Simulation summary

We ran RPBE on r2SCAN geometries on Pt impurity in NbN [P-6m2, #187] (rich limits set by the pure elements or spontaneous vacancies, ignoring other compounds) (remark: the same calculation in r2SCAN missed its lab check) and found that its activation energy for Nb-vacancy-mediated diffusion at equilibrium under Nb-rich conditions, referenced to the most stable site is 5.11 eV, its equilibrium activation energy Q for diffusion via N vacancies in the Nb-rich limit, measured from its lowest-energy site is 6.37 eV, its equilibrium activation energy Q for diffusion via Nb vacancies in the N-rich limit, measured from its lowest-energy site is 3.20 eV and its activation energy for N-vacancy-mediated diffusion at equilibrium under N-rich conditions, referenced to the most stable site is 12.10 eV.
We ran rev-vdW-DF2//r2SCAN+rVV10 on the ligand transfer F* + SiI(CH3)3 → I* + SiF(CH3)3, which hands I to the added Al atom (originally bonded to 5 F) on α-AlF3 (01-12) surface with one additional AlF3 unit on it (1.92 nm² cell) (remark: not checked against measurements) and found that its E_ads of the reactant prior to reaction (more negative = stronger binding) is -0.87 eV, its energy change from the separated reactants to the products as adsorbed, desorption not included is -0.57 eV and its energy change of reaction at infinite separation of reactants and products, using the lowest-energy form of the surface found is 0.00 eV.
When the MoSSe/MoSSe bilayer (AbA BcB, bottom layer Se-Mo-S, top layer S-Mo-Se, both read upward) (under a vertical pressure of 4 GPa, sites lettered from the bottom, anions in capitals) is calculated with rev-vdW-DF2 with spin-orbit coupling (remark: not checked against measurements), the calculated E_gap is 0.6 eV.
When near-interface oxygen vacancy in a-La2O3/a-HfO2 (1.2 Å into the amorphous La2O3 from interface 1, total charge +1, reaction: H in the O vacancy → the vacancy + H on a nearby anion) is calculated with HISS (remark: one path at one site in one model; an end point may not be fully relaxed; may include a change elsewhere in the stack; the path dips below its start; not checked against measurements), the forward reaction barrier is 2.75 eV and the energy change of the reaction (products minus reactants) is 2.28 eV.
We ran HSE06 on H_i in a-In-Si-Zn-O (In:Si:Zn = 3:1:2) (145-atom sample no. 6, Fermi level at the conduction band minimum, against ½H2) (remark: a learned potential made the glass; not checked against measurements) and found that its formation energy of the most favorable site in the +1 charge state is -0.86 eV and its energy of formation at the most favourable site (charge -1, only the hydride included at -1) is 0.51 eV.
We ran r2SCAN on HSE06 geometries on the F_O–N_O center in HfZrO4 [Pc, #7] (polar orthorhombic phase, Hf and Zr in alternate (001) planes, charge -1, spin 1/2, on the O site with 1 Hf and 2 Zr at a mean 2.11 Å and the O site with 2 Hf and 2 Zr at a mean 2.19 Å, about C1 symmetry, nucleus: N with 2 Zr at 2.09 to 2.21 Å and 2 Hf at 2.11 to 2.17 Å, part of the defect, 4.65 Å from the atom with the most spin) and found that its quadrupolar coupling constant CQ for nitrogen-14 is 0.67 MHz and its local spin population from Voronoi analysis is 0.000 electrons.
When wurtzite GaN with Sr on 8.33% of the cation sites and Si on 8.33% of the cation sites (stress-free, one quasi-random Ga40Sr4Si4N48 cell, uniform polarization reversal through the layered hexagonal structure) is calculated with r2SCAN+rVV10, the average displacement of the anions with respect to the cations is 1.294 Å and the effective charge of an anion over its travel is -2.97 e.
We ran r2SCAN on r2SCAN+rVV10 geometries on a surface O atom (bonded to 2 Hf; accepting an H bond from O; 0.7 Å below the adsorbate-free surface's top heavy atom) beside reacted O3 (split into HO2 (with H from the slab, on Hf) and H2NO (with NH2 from the slab, with no bond to the surface)) on amine-functionalized monoclinic HfO2(001) bearing 3.8 bridging NH2 and 3.8 bridging OH groups per square nanometer (coverage 0.95 per nm²) (remark: the surface is metastable, as it has a lower form; other products may be lower) and found that its net Bader charge of the oxygen atom in the ground state is -1.27 e and its final-state Bader charge of O, including the core-hole charge is -0.76 e.
When F trapped at a vacancy of Ti in TiC [Fm-3m] (F next to 5 Ti and 2 C, host C displaced off the lattice sites, including the vacancy's formation, F taken from HF with release of H2, removed Ti referred to the pure element) is calculated with RPBE on rescaled r2SCAN geometries (remark: not checked against measurements), the dissolution energy neglecting zero-point vibrations is 4.14 eV and the ZPE-corrected solution energy (ZPE from r2SCAN) is 4.09 eV.
We ran PBEsol + harmonic transition-state theory on rescaled r2SCAN geometries and vibrations on I migration by the interstitial mechanism in IrSi [Pnma] (at rest I takes a site of Si and pushes that atom out, in the fastest direction, along [001], under 1 bar of I2, as if the solution stayed dilute and no compound formed) (remark: not checked against measurements; the lowest interstitial has a host atom off its site, which may take a high barrier to reach; the small cell strains the interstitial, raising its energy; the small cell strains the saddle, raising its energy; one saddle of the network is mostly a move of host atoms, with an assumed prefactor; a lower path may have been missed; reaching this path from the most stable site may cost more) and found that its base-10 logarithm of the permeability in atoms per meter per second at 100 °C is -94.5, its base-10 logarithm of the permeability in atoms per meter per second at 400 °C is -44.8 and its base-10 logarithm of the permeability in atoms per meter per second at 800 °C is -21.7.
When amorphous GeS2 with one added Ni atom (charge -1, Fermi level at mid-gap, mean over cells' lowest sites) is calculated with PBEsol on r2SCAN geometries (remark: not checked against measurements; a learned potential made the glass; the guest binds to a flaw of the glass in some cells; the glass settled further in some cells), the solution energy relative to bulk Ni is 0.22 eV and the insertion energy relative to an isolated Ni atom is -5.24 eV.
We ran r2SCAN with HSE06 band edges on Si_i in Ga3AlP4 [P-43m, #215] (an ordered alloy) (remark: a lower state may be missing) and found that its ZPL position for hole capture by a center of charge +1 is 1.42 eV, its structural relaxation energy after a defect of charge +1 captures a hole is 0.19 eV, its mean phonon energy ħω for hole capture at q = +1 is 30 meV, its S (Huang–Rhys, lower bound) for h⁺ capture at q = +1 is 6.5, its classical energy barrier for hole capture by multiphonon emission at charge +1 is 1.91 eV and its luminescence band width at 300 K for capture of a hole by the defect with charge +1 is 0.25 eV.
We ran ωB97M-V without VV10//ωB97X-D3(BJ) on gaseous PtCl2(cod) (name: dichloro(1,5-cyclooctadiene)platinum) and found that its permanent electric dipole moment is 8.71 D.
When the reaction O-H* + O-AlMeCl* → (O)2AlCl* + CH4 (later ligand exchange; following O-H* + AlMe2Cl → O-AlMeCl* + CH4; the grafted Al is bonded to one O and two OH of the surface) on OH-terminated amorphous Ta2O5 (4.7 OH/nm²) (1.27 nm² cell) is calculated with ωB97M-V//r2SCAN+rVV10 (remark: not checked against measurements; one patch of a glass that a learned potential made), the overall reaction energy, products separated is -0.18 eV, the reaction energy including product desorption, at the best site found is -0.46 eV, the ΔE(ads. products), pre-desorption reaction energy is -0.39 eV and the E_des of the gaseous product is 0.21 eV.
We ran r2SCAN+rVV10 on a shorted FeCAP made of (001)-oriented Pca21 ZrO2 and (111)-oriented, titanium-terminated TiN electrodes (8 cation planes thick, rock-salt TiN strained to fit the film, abrupt single-domain model, polarization counted from cubic fluorite, with 1/2 F added for each outermost cation at its top interface, polarized toward the top interface, at the interface that the polarization points away from) (remark: not checked against measurements) and found that its N_contacts/A for O(film)–Ti(electrode) is 22.5 per nm², its length of the shortest contact between oxygen in the film and titanium in the electrode is 2.07 Å, its mean contact distance between the film's oxygen and the electrode's titanium atoms is 2.15 Å, its N_contacts/A for Zr(film)–Ti(electrode) is 26.3 per nm², its length of the shortest contact between zirconium in the film and titanium in the electrode is 2.93 Å and its mean contact distance between the film's zirconium and the electrode's titanium atoms is 3.47 Å.
We ran LC-ωPBE-D3(BJ)/SMD//B3LYP-D4 on the wet-etch step in which aqueous HF2⁻ breaks the Hf-O bond of the HfO2 cluster model HfF3-OHf(OH)3 (3 further explicit waters, etchant at 1 mol/L, an alternative to the lowest path found, a path on which the metal first binds the new group) (remark: this method missed its lab check; the metal has fewer neighbors than in many solids, so may react far more easily than its film; the metal may hold too few waters; ωB97M-V's barriers on metals are below measured ones; forms with a further bridge, which can be much lower, were left out) and found that its Gibbs free energy barrier at 25 °C (largest rise from the reactants or any preceding minimum) is 60.1 kJ mol⁻¹.